Task: estimate the HISS result for SrAg5 (F-43m) (at 0.5 GPa).
Answer: lowest zone-centre optic mode frequency (negative when imaginary) 50.59 cm^-1

Q: What does PET-OMAD-S (machine-learned potential) give for Cs4TeSe (P4/mmm) (remark: without LO-TO splitting)?
A: The ω_max(Γ) is 89 cm^-1.

Task: estimate the HSE06 result for Co2AgAl2 (C2/m).
Answer: calculated energy gap 0.0 eV

Q: What does PBEsol give for Na2AuF (R-3m)?
A: The bulk modulus B is 47 GPa.

Task: estimate the PBEsol result for In3Al2P3Sb2 (R3m).
Answer: volume per atom 27 Å³/atom

Q: What does bond-order (force field) give for Cd5Se3Te2 (Imm2) (+0.8% biaxial strain in the (010) plane)?
A: The E_strained − E_unstrained is 0.889 meV atom⁻¹ and the direction-averaged in-plane stress σip (positive for tension) is 0.557 GPa.

Q: What does PET-OMat-S (machine-learned potential) give for FeNi4Ge3 (P4/mmm)?
A: The enthalpy of formation is -0.1 eV per atom.

Q: What does r²SCAN-L give for NbPtNi4 (F-43m)?
A: The volume per atom is 12 Å³/atom.

Task: estimate the PBEsol result for MgCu4Sn (F-43m) (+1% biaxial strain in the (001) plane).
Answer: volume per atom 14 Å³/atom

Q: What does PBEsol give for Rb2Cu2HfS4 (C222)?
A: The calculated smallest valence-to-conduction band gap at the same k-point is 2.256 eV.

Task: estimate the HSE06 result for Mn8SeTe7 (P3m1) (on the lattice of Zn8SeTe7).
Answer: highest spin moment of any atom 4.618 Bohr magnetons

Task: estimate the GAM result for CsBe4P3 (P4/mmm) (remark: doubtful).
Answer: average ε∞ 9.040 and mean long-wavelength refractive index 3.007